rhombohedral LiCuS [R-3m, No. 166] / HSE06 hybrid DFT / calculated direct band gap: 2.46 eV
monoclinic K2WO3(TeO3) [P21/m, No. 11] / HSE06 hybrid DFT / average volume per atom: 18 Å³ per atom
triclinic Tb4CoFeAlCrO12 [P-1, No. 2] / HSE06 hybrid DFT (remark: 4f levels left out) / calculated E_gap: 3.1 eV
orthorhombic MgSiN2 [Pmc21, No. 26] / r2SCAN meta-GGA / average volume per atom: 11 Å³ per atom